Simulation summary

formula	system	method	remark	result
α-cristobalite SiO2(101) surface with 4.9 single silanol groups per nm²	surface O atom (bonded to Si, and to W of the adsorbate; 0.1 Å above the adsorbate-free surface's top heavy atom) beside the adsorbed product of the step O-WF5* + H2O → O-WF4(OH)* + HF (earlier: WF6 binds at O-H and loses F as HF), coverage 0.61 per nm²	r²SCAN ΔSCF on r²SCAN+rVV10 geometries	its lab check passed, but had no case like this; the product may have lower forms	core-level O 1s binding energy (from the vacuum level of the adsorbate-free surface, calibrated to one measured line) 537.91 eV; core-level O 1s binding-energy shift (relative to the substrate's own line) -0.06 eV; initial-state part of the O 1s shift (relative to the substrate's own line) 0.60 eV; final-state (screening) part of the O 1s shift (relative to the substrate's own line) -0.66 eV
monoclinic HfO2(-111) hydroxylated to 2.3 bridged and 2.3 terminal OH groups/nm²	surface O atom (bonded to 2 H and Hf; donating an H bond to Br; 0.4 Å above the adsorbate-free surface's top heavy atom) beside reacted HBr (split into Br (on Hf) and H (on O)), coverage 0.76 per nm²	r²SCAN ΔSCF on r²SCAN+rVV10 geometries	its lab check passed, but had no case like this; other products may be lower	core-level O 1s binding energy (from the vacuum level of the adsorbate-free surface, calibrated to one measured line) 538.59 eV; core-level O 1s binding-energy shift (relative to the substrate's own line) 3.39 eV; initial-state part of the O 1s shift (relative to the substrate's own line) 1.56 eV; final-state (screening) part of the O 1s shift (relative to the substrate's own line) 1.83 eV
hydroxylated α-Al2O3(0001), with 15.3 bridging OH per nm²	surface O atom (bonded to H and 2 Al, and to Ge of the adsorbate; donating 2 H bonds to O; 0.1 Å above the adsorbate-free surface's top heavy atom) beside intact adsorbed GeH2, coverage 0.73 per nm²	HSE06 ΔSCF on r²SCAN+rVV10 geometries	its lab check passed, but had no case like this	core-level O 1s binding energy (from the vacuum level of the adsorbate-free surface, calibrated to one measured line) 536.20 eV; core-level O 1s binding-energy shift (relative to the substrate's own line) 2.04 eV
(2×1)-reconstructed Si(100) surface with each dimer atom capped by one H	O atom (in C6H15O3Si; bonded to C and Si; one of 3 alike) of the adsorbed product of the step Si-H* + Si(OEt)4 → Si-Si(OEt)3* + EtOH, coverage 0.85 per nm²	HSE06 ΔSCF on r²SCAN+rVV10 geometries	its lab check passed, but had no case like this; the product may have lower forms	core-level O 1s binding energy (from the vacuum level of the adsorbate-free surface, calibrated to one measured line) 536.53 eV
ZrO2(-111) (monoclinic, hydroxylated, bridging OH at 4.5 nm⁻²)	O atom (in C5H7O2; bonded to C, and to Zr of the surface) of reacted acetylacetone (enol) (split into C5H7O2 (on Zr) and H (on O)), coverage 0.75 per nm²	r²SCAN ΔSCF on r²SCAN+rVV10 geometries	its lab check passed, but had no case like this; other products may be lower	core-level O 1s binding energy (from the vacuum level of the adsorbate-free surface, calibrated to one measured line) 536.22 eV; core-level O 1s binding-energy shift (relative to the substrate's own line) 1.56 eV; initial-state part of the O 1s shift (relative to the substrate's own line) 0.78 eV; final-state (screening) part of the O 1s shift (relative to the substrate's own line) 0.78 eV
Ru(0001), with a quarter layer of O in hcp hollows (2×2)	surface O atom (bonded to 3 Ru, and to Ga of the adsorbate; level with the adsorbate-free surface's top heavy atom) beside intact adsorbed GaEt3, coverage 0.99 per nm²	r²SCAN ΔSCF on r²SCAN+rVV10 geometries	its lab check passed, but had no case like this; at best metastable, as a reacted form is lower	core-level O 1s binding energy (from the Fermi level, calibrated to one measured line) 530.53 eV
pristine iridium (111) substrate	O atom (bonded to Ru) of intact adsorbed RuO4, coverage 0.98 per nm²	PBEsol ΔSCF on r²SCAN+rVV10 geometries	its lab check passed, but had no case like this; at best metastable, as a reacted form is lower	core-level O 1s binding energy (from the Fermi level, calibrated to one measured line) 529.37 eV
hydroxylated wurtzite ZnO(0001) (5.6 bridging OH/nm²)	surface O atom (bonded to Zn, and to Si of the adsorbate; accepting an H bond from O; 0.7 Å above the adsorbate-free surface's top heavy atom) beside reacted SiMe3Cl (split into C3H9Si (on O) and Cl (on Zn)), coverage 0.92 per nm²	PBEsol ΔSCF on r²SCAN+rVV10 geometries	its lab check passed, but had no case like this; the slab has an unscreened polarization field; the slab's own field lowers the top's lines by roughly 0.2 eV against the substrate's; other products may be lower	core-level O 1s binding energy (from the vacuum level of the adsorbate-free surface, calibrated to one measured line) 533.46 eV; core-level O 1s binding-energy shift (relative to the substrate's own line) -0.06 eV
Mo(110)-(2×1)-O (θ = 1/2, 3-fold hollow sites)	surface O atom (bonded to 3 Mo, and to Si of the adsorbate; 0.3 Å above the adsorbate-free surface's top heavy atom) beside reacted SiHCl3 (split into Cl2HSi (on O) and Cl (on Mo)), coverage 0.89 per nm²	PBEsol ΔSCF on r²SCAN+rVV10 geometries	its lab check passed, but had no case like this; other products may be lower	core-level O 1s binding energy (from the Fermi level, calibrated to one measured line) 532.05 eV
bare (111) surface of cubic bixbyite In2O3	O atom (in ClMoO2; bonded to Mo, and to In of the surface; one of 2 alike) of the adsorbed product of the step MoO2Cl2 → MoO2Cl* + Cl*, coverage 0.56 per nm²	HSE06 ΔSCF on r²SCAN+rVV10 geometries	its lab check passed, but had no case like this; the product may have lower forms	core-level O 1s binding energy (from the vacuum level of the adsorbate-free surface, calibrated to one measured line) 536.54 eV; core-level O 1s binding-energy shift (relative to the substrate's own line) 1.63 eV
amorphous InGaZnO4 with 6.9 OH per nm²	surface O atom (bonded to Zn and Ga, and to O of the adsorbate; 0.5 Å below the adsorbate-free surface's top heavy atom) beside adsorbed atomic O, coverage 0.86 per nm²	PBEsol ΔSCF on r²SCAN+rVV10 geometries	its lab check passed, but had no case like this; one small patch, and a learned potential made the glass; the surface is metastable, as it has a lower form; a bond of the surface opens	core-level O 1s binding energy (from the vacuum level of the adsorbate-free surface, calibrated to one measured line) 537.08 eV; core-level O 1s binding-energy shift (relative to the substrate's own line) 2.43 eV
O-terminated TiN(111) (1 ML of O on the sites of the next N layer, with H on one third of the O atoms)	surface O atom (bonded to 3 Ti, and to Hf of the adsorbate; 0.2 Å above the adsorbate-free surface's top heavy atom) beside intact adsorbed HfI4, coverage 1.08 per nm²	r²SCAN ΔSCF on r²SCAN+rVV10 geometries	its lab check passed, but had no case like this; an idealized termination	core-level O 1s binding energy (from the Fermi level, calibrated to one measured line) 531.37 eV
amorphous HfO2 between TaN(001) electrodes	O atom (bonded to 5 Hf at 2.24 to 2.70 Å; 4.3 Å into the amorphous HfO2 from the electrode's outer plane) in a stack	r²SCAN ΔSCF	atoms' shifts narrowly missed their lab check; one small model of the interface; the oxide's binding energies are probably too high	core-level O 1s binding energy (from the Fermi level, calibrated to one measured line) 531.41 eV
pristine aluminum (111) substrate	O atom (in Cl2MoO2; bonded to Mo, and to 3 Al of the surface; one of 2 alike) of reacted MoO2Cl2 (split into ClMo (on Al), 2 × O (on Al) and Cl (on Al)), coverage 0.91 per nm²	PBEsol ΔSCF on r²SCAN+rVV10 geometries	its lab check passed, but had no case like this; other products may be lower	core-level O 1s binding energy (from the Fermi level, calibrated to one measured line) 531.36 eV
pristine rhodium (111) substrate	O atom (bonded to S, and to Rh of the surface) of intact adsorbed SOCl2, coverage 1.01 per nm²	r²SCAN ΔSCF on r²SCAN+rVV10 geometries	at best metastable, as a reacted form is lower	core-level O 1s binding energy (from the Fermi level, calibrated to one measured line) 530.99 eV
clean NiAl(110) surface	O atom (bonded to H and C, and to Al of the surface) of intact adsorbed HCOOH, coverage 1.08 per nm²	PBEsol ΔSCF on r²SCAN+rVV10 geometries	its lab check passed, but had no case like this	core-level O 1s binding energy (from the Fermi level, calibrated to one measured line) 532.82 eV
orthorhombic Hf0.5Zr0.5O2 between W(001) electrodes	O atom (bonded to 2 Hf at 2.10 to 2.14 Å and 2 W at 2.17 Å; 1.5 Å into the orthorhombic Hf0.5Zr0.5O2 from the electrode's outer plane that the polarization points towards) in a stack	PBEsol ΔSCF on r²SCAN geometries	atoms' shifts narrowly missed their lab check; one small model of the interface; the oxide's binding energies are probably too high	core-level O 1s binding energy (from the Fermi level, calibrated to one measured line) 531.43 eV